Calculated properties

orthorhombic AlGaN2(100) surface (#29), film thickness 13.7 Å; PBE; surface energy 1.85 J m⁻²